Computed values

rev-vdW-DF2 predicts that ZrF3 adsorbed on Si-terminated ZrSi2(021) (axes c < a < b) has a shortest bond from adsorbate Zr to surface Si of 2.71 Å, a shortest bond from adsorbate Zr to surface Zr of 3.39 Å, a shortest bond from adsorbate F to surface Zr of 2.28 Å and a longest Zr-F bond length within the adsorbate of 2.06 Å.